r2SCAN+rVV10 predicts that polar orthorhombic (Pca21) ZrO2 with Ge on 6.25% of the cation sites ((001) film at -1% biaxial strain, one quasi-random Zr30Ge2O64 cell, uniform polarization reversal with the polar and spacer layers swapping roles) has a volume per cation site at the transition state of 33.37 Å3 and a calculated band-gap energy (at the transition state) of 4.50 eV.

r2SCAN+rVV10 gives the polar Pca2₁ phase of Hf0.5Zr0.5O2 with 6.25 cat.% Gd and compensating vacancies on 1.56% of O sites (uniform cation-plane-crossing switching path through Pbcm (oxygen crosses), (001) film, ε_biax = -3%, one quasirandom Hf15Zr15Gd2O63 cell) (remark: 4f levels left out) a volume per cation site at the transition state of 32.53 Å3 and a calculated band-gap energy (at the transition state) of 3.73 eV.

r2SCAN+rVV10 predicts that Ce-alloyed polar Pca2₁ Hf0.5Zr0.5O2 with Ce on 6.25% of cation sites (uniform switching with polar-spacer interchange, (001) film, ε_biax = -3%, one quasirandom Hf15Zr15Ce2O64 cell) has a volume per cation site at the transition state of 32.61 Å3 and a calculated band-gap energy (at the transition state) of 2.67 eV.

r2SCAN+rVV10 gives the polar Pca2₁ phase of ZrO2 with 9.38 cat.% Ni and compensating vacancies on 4.69% of O sites (stress-free, one Zr29Ni3O61 SQS, homogeneous ferroelectric reversal along the tetragonal-mediated path) a volume per cation site at the transition state of 33.50 Å3 and a calculated band-gap energy (at the transition state) of 2.19 eV.